| Formula | Space group | System | Functional | Remark | Result |
|---|---|---|---|---|---|
| H-Si(100) surface (2×1, 1 H on each dimer atom) | - | etch step (*Si)2(*SiH)SiF + HF(g) + H2O(g) → (*Si)2SiF2 + *SiH2 + H2O(g) (HF breaking the Si-Si dimer bond, with H2O as the proton's relay; biaxially strained by -2%), 1.14 nm² surface cell | transition-state theory on HSE06-D3(BJ)//r2SCAN+rVV10 | r2SCAN+rVV10 missed its lab check on barriers | log10(k/s⁻¹) for barrier crossing from the adsorbed state at 25 °C -7.1; log10(k/s⁻¹) for barrier crossing from the adsorbed state at 250 °C 0.7; log10(k/s⁻¹) for barrier crossing from the adsorbed state at 600 °C 4.7 |
| pristine Ge(100) with tilted dimers in a p(2×2) arrangement | - | SiH4 adsorbed, 1.28 nm² supercell | HSE06-D3(BJ)//r2SCAN+rVV10 | not checked against measurements | energy of molecular adsorption, with negative values meaning bound -0.48 eV |
| amorphous InGaZnO4 cooled from the melt at 270 K/ps | - | O atom (neighbours Ga at 1.83 Å (which has 4 O), Ga at 1.93 Å (5 O), Zn at 1.95 Å (4 O)), defect-free, melt-quenched sample 4, broadened by 1 eV, energy scale aligned to the experimental peak of ZnO | r2SCAN with half a core hole | such values missed their lab check; a learned potential made the glass | photon energy at which the O K-edge absorption cross section first reaches 0.25 Mb 532.85 eV; centroid energy of the O K-edge absorption spectrum between 528 and 548 eV 538.89 eV; photon energy at the only peak of the oxygen K-edge X-ray absorption spectrum 535.5 eV |
| B_i in amorphous TaN | - | atom relaxed after insertion at the largest voids, unweighted mean over sites | RPBE on r2SCAN geometries | not checked against measurements; a learned potential made the glass | formation energy with μ_B = E(bulk B) 0.58 eV |
| Rh | #225 | fully relaxed (111)[1-10] shear deformation | DFT (r2SCAN) | - | effective elastic constant of the slowest sound wave at shear strain γ = 12.2% 31.3 GPa |
| PtF4* on Si-terminated PtSi(011) (setting with b < a < c) | - | - | optB88-vdW//rev-vdW-DF2 | the same calculation in rev-vdW-DF2 missed its lab check on binding energies | ΔG_ads (harmonic approximation, 200 °C, 10 Pa) -4.34 eV; ΔG_ads (harmonic approximation, 300 °C, 10 Pa) -4.08 eV; ΔG_ads (harmonic approximation, 400 °C, 10 Pa) -3.83 eV |
| an isolated pair of neutral K and Lu atoms | - | lowest electronic state found, relative to the separate atoms | scalar-relativistic Hartree-Fock | not checked against measurements | E_int at R = 0.3 Å 7809.3 eV; E_int at R = 0.35 Å 5201.5 eV; E_int at R = 0.4 Å 3586.5 eV; E_int at R = 0.45 Å 2509.8 eV; E_int at R = 0.5 Å 1788.6 eV; E_int at R = 0.6 Å 976.9 eV |
| atomic P adsorbed on Ir(211) | - | - | rev-vdW-DF2 | - | shortest interfacial P–Ir bond, adsorbate P to surface Ir 2.39 angstrom |
| gas-phase dissociative ionization e⁻ + SiI(OMe)3 → Si(OMe)3 + I⁺ + 2 e⁻ | - | - | B2GP-PLYP-D3(BJ)//ωB97X-D3(BJ) | not checked against measurements | thermodynamic threshold energy at 0 K 13.87 eV |
| reaction CuCl(CO)(g) + e⁻ → Cu(CO)⁺(g) + Cl(g) + 2e⁻ | - | - | PBE0-D3(BJ)//ωB97X-D3(BJ) | not checked against measurements | thermodynamic threshold energy at 0 K 11.65 eV |
| conversion of the ring species cyclo[C(CHCH3)CHCHCHCH]* to cyclo[C(CHCH3)CCHCHCH]* with release of H* onto Ni/Si-terminated NiSi(111) | - | - | harmonic transition-state theory on r2SCAN+rVV10//rev-vdW-DF2 | the same calculation in rev-vdW-DF2 missed its lab check on barriers; the surface itself rearranges | base-10 logarithm of the forward reaction rate constant in s⁻¹ at 200 °C -2.5; base-10 logarithm of the forward reaction rate constant in s⁻¹ at 300 °C 0.0; base-10 logarithm of the forward reaction rate constant in s⁻¹ at 400 °C 1.8; log10 of the reverse rate coefficient in s⁻¹ per surface site at 300 °C, for unit coverages of the reacting species -4.2; log10 of the fraction of gas-phase collisions with the surface that lead to reaction at 300 °C 0.0 |
| wurtzite GaN | P63mc | B on Ga's site next to F on N's site, charge +2, Cs symmetry, atom: the defect's F, with 3 Ga as neighbours | DFT (r2SCAN) | - | largest principal self-force constant with all other atoms frozen 6.09 eV/Å²; second-largest eigenvalue of the single-atom Hessian (all other atoms frozen) 5.51 eV/Å²; lowest eigenvalue of the single-atom Hessian (all other atoms frozen) 3.87 eV/Å² |
| P42/nmc tetragonal ZrO2, Ca on 6.25% of cation sites, compensating O vacancies on 3.12% of O sites | - | coherent with the (001) plane of the polar phase at -2% biaxial strain, in its own most stable orientation, one SQS supercell (Zr30Ca2O62) | DFT (r2SCAN) | the same calculation in r2SCAN+rVV10 missed its lab check | mean static relative permittivity at constant strain 37.9; static εr normal to the film (constant strain, C4 axis along the film normal) 22.3; smallest principal static relative permittivity, strain-clamped 22.1; intermediate principal component of the static permittivity tensor (clamped) 45.0; maximum principal static dielectric constant, strain-clamped 46.7 |
| zinc-blende BN | - | C dopant on a B site (C_B), charge state q = 0, spin S = 1/2, defect density 1×10²⁰ cm⁻³ | PBEsol (partly with r2SCAN force constants) + T-matrix and Boltzmann transport | the same calculation in r2SCAN missed its lab check; leaves out scattering by the defect's spin or reorientation | mean phonon-defect scattering rate at 3 THz (mass perturbation only) 0.00021 ns⁻¹; mean phonon-defect scattering rate at 4 THz (mass perturbation only) 0.00070 ns⁻¹; mean phonon-defect scattering rate at 6 THz (mass perturbation only) 0.0038 ns⁻¹; mean phonon-defect scattering rate at 8 THz (mass perturbation only) 0.014 ns⁻¹; mean phonon-defect scattering rate at 12 THz (mass perturbation only) 0.098 ns⁻¹; mean phonon-defect scattering rate at 16 THz (mass perturbation only) 0.48 ns⁻¹ |
| Pca2₁ HfO2 with 6.25% Sc on cation sites, compensated by vacancies on 1.56% of O sites | - | (111) film with εxx = εyy = -3% in the film plane, one quasirandom Hf30Sc2O63 supercell, monodomain, index 1 for the long axis, index 3 for the polarization direction relative to fluorite | DFT (LDA) | not checked against measurements | elastic tensor component C44 91 GPa; elastic tensor component C55 102 GPa; elastic tensor component C66 141 GPa |
| Al on Hf's site in a stack of monoclinic HfO2(010) between TiN(001) electrodes with 3.7 more O per nm² | - | 10.8 Å from the electrode's outer plane at interface 2, in the monoclinic HfO2, at a site bonded to 7 O, 9.4×10¹³ per cm² | DFT (r2SCAN) | one site in one model | charge state adopted at the electrode's Fermi energy -1 e; Bader electron transfer from the defect to the electrode -0.46; Bader effective charge of the Al atom (negative = electrons gained) 2.60 e; Al–O bond length, the shortest bond of the Al atom 1.85 angstrom |
| solid Ga2(dmae)2Cl4 | - | molecular crystal in the P21/c structure, primitive cell of 2 formula units | rev-vdW-DF2 | - | density 1.834 g/cc; lattice parameter (unique axis) 10.243 angstrom; lowest Γ-point optical phonon wavenumber 25 1/cm |
| In-Ga-O in the amorphous phase (In:Ga at. ratio 3:1) | - | O atom (bonded to 4 In; 2.63 Å from the defect) at an O vacancy holding one H (charge -1; as H on metal; the missing O was bonded to 3 In and 1 Ga; nearest metals In at 2.0 Å, Ga at 2.1 Å, In at 2.5 Å, In at 3.3 Å and In at 3.6 Å) | LAK on r2SCAN geometries | such values missed their lab check; a learned potential made the glass; it may ionize in a larger cell; metals trap two of the electrons, and in HSE06 such forms are almost never as stable as charge +1; includes a lasting rearrangement of the glass | ¹⁷O QCC (C_Q) -2.24 MHz |
| amorphous oxide with a metal composition of In:Ga:Zn = 3:1:1 | - | O atom (bonded to 1 In, 1 Ga and 2 Zn; 2.92 Å from the defect) at an O vacancy holding one H (charge +1; as H on metal; the missing O was bonded to 2 In and 1 Zn; nearest metals In at 1.8 Å, Zn at 1.9 Å, In at 2.1 Å, In at 3.3 Å and Zn at 3.4 Å) | DFT (r2SCAN) | such values missed their lab check; a learned potential made the glass; includes a lasting rearrangement of the glass | ¹⁷O QCC (C_Q) -3.41 MHz; quadrupole asymmetry parameter η 0.17 |
| aqueous cleavage of the Si-O bond of Si(OSi(OH)3)F2-OSi(OH)3 (a cluster model of SiO2) by F⁻ | - | associative alternative to the lowest reaction path identified, at 1 M etchant with 3 more explicit waters | ωB97M-V/C-PCM//B3LYP-D4 | this method missed its lab check | Gibbs free energy of activation ΔG‡ at 25 °C for the greatest climb from the reactants or any previously reached minimum 60.3 kJ/mol |
| AlSc | #221 | chlorine trapped by the scandium vacancy, Cl neighbors: 1 Al + 4 Sc, one Al relocated (Al site → Sc site), incl. vacancy formation energy, μ(Cl) from HCl (reactant) and H2 (product), μ(Sc) from elemental Sc | DFT (r2SCAN) | not checked against measurements | solution energy E_sol excluding zero-point energy 2.00 eV; E_sol (with ZPE) 1.99 eV |
| cubic CeO2 | - | Cr at an interstitial site (Cr_i) | DD-RSH-CAM | a lower state may be missing; this method missed its lab check on levels | emission FWHM at 300 K for electron capture in charge state +4 0.76 eV |
| wurtzite GaN with Mg on 16.7% of the cation sites and Si on 16.7% of the cation sites | - | stress-free, one quasi-random Ga32Mg8Si8N48 cell | DFT (LDA) | not checked against measurements | kt² 2.7 % |
| gaseous GeH2(NH2)2⁺ | - | doublet, cation of: diaminogermane | ωB97X-D3(BJ) | - | centre-to-ligand Ge–H distance 1.512 angstrom; centre-to-ligand Ge–N distance 1.862 angstrom; H–Ge–H valence angle 123 °; hydrogen–germanium–nitrogen angle 110 °; N–Ge–N valence angle 87 ° |